Computed values

According to HSE, Fe3OF5 in P1 has a computed minimum vertical gap between the valence and conduction bands of 1.55 eV.